Computed values

low-cristobalite SiO2 (101) facet terminated by single silanols at 4.9/nm², C atom (in CHO2Ru; bonded to H and 2 O) of the adsorbed product of the step O-Ru(C5H5)* + HCOOH → O-Ru(O2CH)* + CpH (earlier: RuCp2 binds at O-H and loses Cp as CpH), surface concentration Γ = 0.61 nm⁻² by PBEsol ΔSCF on r2SCAN+rVV10 geometries (remark: not checked against measurements; the product may have lower forms; less sure, as electrons probably drifted into a level that the hole pulls down) → core-level C 1s binding-energy shift (relative to C bonded to H and 2 O in gaseous HCOOH) -1.90 eV
diamond(111), with one H on each top C atom, after replacing 9.1 H per nm² by F, 0.88 nm² surface cell by rev-vdW-DF2//r2SCAN+rVV10 (remark: r2SCAN+rVV10 missed its lab check on level shifts) → shift of the vacuum level from the unmodified surface (against the potential deep in the slab) 2.48 eV
amorphous In-Ga-Zn oxide (In:Ga:Zn = 2:1:3), In atom (with a share of the trapped electrons; neighbours O at 2.06, 2.09, 2.14 and 2.24 Å; nearest metal Zn at 3.13 Å; 2.09 Å from the defect) at an O vacancy (charge 0; the missing O was bonded to 3 In and 1 Zn; nearest metals Zn at 1.9 Å, In at 1.9 Å, In at 2.1 Å, In at 2.3 Å and Ga at 3.3 Å) by HSE06 ΔSCF on r2SCAN geometries (remark: not checked against measurements; a learned potential made the glass) → core-level In 3d binding-energy shift (relative to its element's mean in the defect-free film) -0.10 eV
bare Al(111) surface, surface Al atom (bonded to 9 Al, and to Cl of the adsorbate; 0.2 Å above the adsorbate-free surface's top heavy atom) beside the adsorbed product of the step SiH2Cl* → SiH2* + Cl* (earlier: SiH2Cl2 dissociates at its bond to Cl), surface concentration Γ = 0.91 nm⁻² by r2SCAN on r2SCAN+rVV10 geometries (remark: the product may have lower forms) → Bader charge of Al (ground state) 0.75 e, Bader charge of Al (with the core hole, counting its charge) -0.47 e
clean GaN(10-10) surface, ordered monolayer of the thiol C12H23F3S (R-SH → RS* + H*, R = 12,12,12-trifluorododecyl, H* on a surface anion), molecules packed at 4.06 per nm², 2 to a cell by r2SCAN+rVV10 on rev-vdW-DF2 geometries (remark: not checked against measurements) → reaction energy per molecule (from the uncoated surface and the gas, negative if favourable) -3.92 eV
Al(CH3)2 on Al/Sc-terminated Al3Sc(111) in the presence of preadsorbed chlorine (8.6 × 10¹⁴ atoms/cm²), surface cell area 1.16 nm² by optB88-vdW//rev-vdW-DF2 (remark: the same calculation in rev-vdW-DF2 missed its lab check on clean surfaces; the layer rearranges into a higher form than its reference, and a lower one may exist) → formation energy (against Al(s), CH4(g) and H2(g)) 0.18 eV
Zn at the Σ3(112)[1-10] symmetric tilt GB in fcc Rh, dopant on Rh site, 5.65 dopant atoms/nm² by PBEsol + Landauer transport (remark: the same calculation in r2SCAN missed its lab check on pure metals' clean boundaries; may not be converged) → specific resistance added to the clean boundary's 0.158 fΩ m², specific resistance 0.543 fΩ m², mean electron reflection probability 55.5 %, Landauer conductance per area 1.022 ×10¹⁵ S/m²
two-dimensional WS2 monolayer, one impact of a neutral 25 eV H atom, at normal incidence, lateral offsets 0.49 Å from S at the top and 1.42 Å from W 1.6 Å down from the top, surface at 0 K by r2SCAN molecular dynamics (remark: the pseudopotentials make the closest collision's repulsion too low; one trajectory, not a mean) → greatest depth of the H (below the host's highest atom, negative above it) 0.45 Å, closest approach of the projectile to any S atom 0.68 Å, closest approach of the projectile to any W atom 1.19 Å, greatest recoil energy of any of the slab's S atoms 4.22 eV, greatest recoil energy of any of the slab's W atoms 1.02 eV
fluorinated wurtzite ZnO(0001), with 5.6 bridging F per nm², etch step *ZnF2 + *O + HF(g) + H2O(g) → *ZnF2-F + *O-H + H2O(g), where F is shared with Zn and Zn (HF splitting its H-F bond over ZnF2 and O, with H2O as the proton's relay), 1.08 nm² surface cell by RPBE//r2SCAN+rVV10 (remark: not checked against measurements; a higher saddle may lie on the way; the barrier may be largely the molecule's release from another site; the polar slab has an unscreened field) → activation barrier (from the adsorbed state) 1.41 eV, transition-state energy (relative to the separated reactants) 0.27 eV
zinc-blende ZnS [No. 216], Pb incorporated on the Zn sublattice, net magnetization 1 μB (q = +1), 0 μB (q = 0) by r2SCAN (remark: such energies were too low in their lab check) → vertical emission energy if radiative (electron capture at charge +1) 1.62 eV, vertical photoionization energy (electron release from charge 0) 2.37 eV, vertical emission energy if radiative (hole capture at charge 0) 0.34 eV, vertical photoionization energy (hole release from charge +1) 1.09 eV
InAlP2 [No. 115], Ta incorporated on the In sublattice, chemical potentials referenced to the elemental phases by HSE06 (remark: a hybrid suits this metal reservoir poorly; not checked against measurements) → formation energy with Fermi level in mid gap 1.60 eV, most stable charge with Fermi level in mid gap 1 e, formation energy with Fermi level at valence band top (charge +2) 0.04 eV, formation energy with Fermi level at valence band top (charge +1) 0.47 eV, formation energy with Fermi level at valence band top (charge 0) 1.64 eV, formation energy with Fermi level at valence band top (charge -1) 3.91 eV
wurtzite GaN with Lu on 33.3% of the cation sites, (0001) film at 0% biaxial strain, one quasi-random Ga32Lu16N48 cell by r2SCAN+rVV10 → mean internal parameter u 0.3874
the reaction Al(CH3CH(CH2)CH3)* + H* → Al* + CH3CH(CH3)CH3* on Al-terminated NiAl(100) by r2SCAN+rVV10//rev-vdW-DF2 (remark: the same calculation in rev-vdW-DF2 missed its lab check) → activation barrier from the separately adsorbed reactants 1.85 eV
model structure 3 for the SiO2-on-Si(001) system, O atom (bonded to 2 Si at 1.61 to 1.67 Å with an angle of 134°; 3.0 Å from the defect's centre; 1.4 Å into the amorphous SiO2 from the interface) at a Si dangling bond (backed by three Si, a centre of the Pb family) with B in place of the Si (charge -1; spin moment 1 μB; 1.1 Å into the Si from the interface) in a stack by r2SCAN ΔSCF on HSE06 geometries (remark: atoms' shifts narrowly missed their lab check; one small model of the interface; the mean of any spin-split line) → core-level O 1s binding-energy shift (relative to the mean line inside the amorphous SiO2 without the defect) -1.44 eV
wurtzite AlN [P63mc], Ge on Al's site next to S on N's site, charge +1, spin 1/2, about Cs symmetry, nucleus: Al with 4 N at 1.87 to 1.90 Å, 3.21 Å from the atom with the most spin, mean of 2 alike by r2SCAN on HSE06 geometries (remark: this charge is never the stable one) → quadrupole coupling eQVzz/h of ²⁷Al -1.74 MHz, net spin on the atom (in its Voronoi cell) 0.009 electrons
nitrogen-doped CdTe (F-43m) with a dopant concentration of 9.0×10²⁰ atoms/cm³ (6.25% of the tellurium replaced), periodic doping, neutral charge state, lattice vectors held at pristine r2SCAN+rVV10 values, SOC off by TASK on r2SCAN geometries (remark: not checked against measurements) → band velocity relative to the undoped band's (corrected for the array's band folding, at the Fermi surface) 0.91, spectral weight kept by the unfolded band (at the Fermi surface) 91 %, share of the band on N (at the Fermi surface) 3.7 %, share of the band on the replaced atom before doping (at the Fermi surface) 5.2 %
an O vacancy near the interface of amorphous Al2O3 on amorphous SiO2, 2.6 Å into the amorphous Al2O3 from interface 1 by HISS (remark: one site in one model; the glass itself may hold the carrier; includes a wider rearrangement of the stack; the same calculation in HSE06 missed its lab check) → transition level above valence band of amorphous Al2O3 (0/-2) 5.86 eV
magnesium-doped GaP (F-43m) with a dopant concentration of 7.7×10²⁰ atoms/cm³ (3.12% of the gallium replaced), without spin-orbit coupling, periodic arrangement of neutral dopant atoms, undoped bulk r2SCAN cell dimensions by HSE06 on r2SCAN geometries (remark: not checked against measurements) → shift of the valence band edge on doping (aligned at the host's cores) 0.086 eV, spectral weight kept by the valence band edge 97 %, share of the valence band edge on Mg 0.5 %, shift of the conduction band edge on doping (aligned at the host's cores) 0.053 eV, spectral weight kept by the conduction band edge 98 %, share of the conduction band edge on Mg 0.3 %
amorphous InGaZnO4 (cooled at 270 K/ps), O atom (bonded to 2 Ga and 1 Zn; 3.43 Å from the defect) at an O vacancy with one H 2.3 Å away (charge -1; as H on metal; the missing O was bonded to 2 In and 2 Zn; the metals nearest to the vacant site are Zn at 1.6 Å, In at 1.8 Å, Zn at 1.9 Å, In at 2.3 Å and Ga at 3.4 Å) by HSE06 on r2SCAN geometries (remark: such values missed their lab check; a learned potential made the glass; it may ionize in a larger cell; metals trap two of the electrons, and in HSE06 such forms are almost never as stable as charge +1) → quadrupole coupling C_Q of ¹⁷O 5.90 MHz
clean iridium (111) surface, ordered monolayer of the thiol C7H8S (R-SH → RS* + ½ H2, R = benzyl), molecules packed at 5.24 per nm², 2 to a cell by optB88-vdW on rev-vdW-DF2 geometries (remark: not checked against measurements; noisy by about 0.05 eV) → work function of the uncoated surface 5.77 eV
redox couple [WOF4(H2O)] + H⁺ + e⁻ ⇌ [WF4(OH)(H2O)] (aq) by r2SCAN-D4/SMD//B3LYP-D4 with no outer waters (remark: the same calculation in ωB97M-V/SMD missed its lab check; the method's mean absolute error on like measurements is 0.26 V) → standard reduction potential vs SHE -0.89 V
the aqueous cleavage of the Si-O bond of Si(OH)3-OSn(OH)3 (a cluster model of a silicate of Sn) by H3PO4, 3 further explicit waters, etchant at 1 mol/L, associative path by ωB97M-V/SMD//B3LYP-D4 (remark: this method missed its lab check; includes the metal's uptake of water; the metal may hold too few waters; forms with a further bridge, which can be much lower, were left out) → electronic energy of the second transition state relative to the separated reactants (H transfer) -102.4 kJ/mol
bare Re(0001), ordered monolayer of the carboxylic acid C5H10O2 (R-COOH → RCOO* + ½ H2, R = butyl), 4.36 molecules per nm², 2 per cell by r2SCAN+rVV10 on rev-vdW-DF2 geometries (remark: not checked against measurements) → reaction energy per molecule (from the uncoated surface and the gas, negative if favourable) -1.94 eV, work function of the uncoated surface 5.17 eV
bare Cu(111) surface, W atom (in Cl3W; bonded to 3 Cl, and to 4 Cu of the surface) of the adsorbed product of the step WCl4* → WCl3* + Cl* (earlier: WCl5 dissociates at its bond to Cl), surface concentration Γ = 1.14 nm⁻² by r2SCAN on r2SCAN+rVV10 geometries (remark: the product may have lower forms) → Bader charge of W (ground state) 1.44 e, Bader charge of W (with the core hole, counting its charge) 1.07 e, local spin moment of W (ground state) 1.17 μB, local spin moment of W (with the core hole) 1.41 μB, adsorbate's gain of Bader electrons with the core hole (which overstates the charge transfer) 1.20
(100) surface of Si0.5Ge0.5 in the 2×1 reconstruction with one H at each end of every dimer, etch step (*Ge)(*Si)GeF2 + HF(g) → (*Ge)GeF3 + *SiH (HF breaking the Ge-Si back bond; once the site has reacted with 1 HF), at the Ge coordinated before reaction to two F (1.75, 1.77 Å), one Si (2.39 Å) and one Ge (2.43 Å), the 2.39 Å bond breaking, 1.22 nm² cell by transition-state theory on rev-vdW-DF2//r2SCAN+rVV10 (remark: r2SCAN+rVV10 missed its lab check on barriers; one random arrangement of the alloy) → log10 of the rate of crossing the barrier in s⁻¹ (from the gas at 1 Torr, per free site, 25 °C) -19.8, log10 of the rate of crossing the barrier in s⁻¹ (from the gas at 1 Torr, per free site, 250 °C) -10.0, log10 of the rate of crossing the barrier in s⁻¹ (from the gas at 1 Torr, per free site, 600 °C) -4.7, log10 of the rate constant of crossing the barrier in s⁻¹ (from the adsorbed state, 25 °C) -16.1, log10 of the rate constant of crossing the barrier in s⁻¹ (from the adsorbed state, 250 °C) -3.9, log10 of the rate constant of crossing the barrier in s⁻¹ (from the adsorbed state, 600 °C) 2.6
2H-MoTe2, Ni incorporated on the Mo sublattice by r2SCAN+rVV10 → Bader charge of the Ni atom (defect charge +2) 0.06 e, Bader charge of the Ni atom (defect charge +1) 0.06 e
TS of Ge–Si bond cleavage by HF2⁻ in water, for the GeH2(SiH3)–SiH3 cluster model of SiGe, no further explicit waters, etchant at 1 mol/L, direct path with no adduct; at this point: 2 Ge-F bonds form, Ge-Si breaks and H transfer by B3LYP-D4/C-PCM → Ge-Si distance (bond to the leaving group) 3.526 Å, magnitude of the imaginary frequency 293 cm-1, Ge-F distance (forming bond) 1.835 Å, angle between the forming bond and the bond to the leaving group 159 degrees
monoclinic ZrO2 [P21/c], Cl on O's site next to Si on Zr's site, charge 0, spin 1/2, on the O site with 3 Zr at a mean 2.09 Å, about C1 symmetry, nucleus: Zr with 7 O at 2.05 to 2.31 Å, 3.3 Å from the atom with the most spin by DD-PBE0 on HSE06 geometries (remark: hardly checked against measurements for such a metal; this charge is never the stable one; much of the isotropic part may be the PAW potential's error; the isotropic part is numerically unsure by about 3 MHz; the orbital term is left out, and may be large; the isotropic part lacks core polarization) → isotropic ⁹¹Zr hyperfine coupling a 9.43 MHz
amorphous Ga-Zn oxide (Ga:Zn = 1:5), O atom (bonded to 4 Zn at 1.93 to 2.22 Å), defect-free, quenched sample 5 by LAK on r2SCAN geometries (remark: such values missed their lab check; a learned potential made the glass) → quadrupole coupling C_Q of ¹⁷O -2.43 MHz
MgO [No. 225], Al incorporated on the Mg sublattice complexed with Ga incorporated on the Mg sublattice, energetically preferred configuration in each charge state by HSE06 (remark: the pair may not be bound; not checked against measurements) → relaxation volume (charge +2, Fermi level at the valence band top) -2.5 Å³, relaxation volume (charge +2, Fermi level at the conduction band bottom) 18.2 Å³, slope of the formation energy with tensile biaxial strain in the (001) plane (charge +2, Fermi level at the valence band top, minimum over orientations) 31 meV/%, slope of the formation energy with tensile biaxial strain in the (001) plane (charge +2, Fermi level at the valence band top, maximum over orientations) 37 meV/%, slope of the formation energy with tensile strain under uniaxial stress along [110] (charge +2, Fermi level at the valence band top, minimum over orientations) 8 meV/%, slope of the formation energy with tensile strain under uniaxial stress along [110] (charge +2, Fermi level at the valence band top, maximum over orientations) 21 meV/%
A-type La2O3, Hf incorporated on the La sublattice complexed with a La vacancy, charge -3, spin 1/2, about C1 symmetry, nucleus: La with 7 O at 2.38 to 2.82 Å, with the most spin by HSE06 (remark: not fully relaxed; probably depends on the cell's size; the isotropic part lacks core polarization) → isotropic ¹³⁹La hyperfine coupling a 9.92 MHz, axial ¹³⁹La hyperfine coupling b (A∥ = a + 2b) 7.15 MHz
TiN [Fm-3m], open step along [11-2] on the Ti-ended (111) surface, unreconstructed, one layer high, from the vicinal (153) surface with terraces 4.5 Å wide, second lowest-energy edge termination in PBEsol at midway chemical potentials, whose least coordinated atom is Ti with 2 neighbours, stoichiometric by PBEsol → lowering of the step energy by relaxation (per period) 382 meV, number of missing neighbours per period (within 2.53 Å, beyond the terraces') 2, step period 5.16 Å, step height 2.43 Å